compound & case & method & remark & Bader charge of the reacting Ru atom at the transition state [e] & Bader charge of the reacting C atom at the transition state [e] & Bader charge of the reacting H atom at the transition state [e] \\
\hline
bare Ru(0001) & reaction EtI → C2H4* + I* + H* (in which further bonds part too; EtI = iodoethane), 1.01 nm² cell & r2SCAN+rVV10 & a structure isn't fully relaxed; its electronic state is in doubt & -0.03 & 0.02 & -0.03 \\